formula	symmetry	theory	incompressibility [GPa]
MgB2O4	Pbcn	r2SCAN+rVV10	80
Ti4O	P2/c	r²SCAN	154
hexagonal Rb2GeF6	P63mc	r2SCAN+rVV10	30
Pd8InTe2	C2/m	r²SCAN	116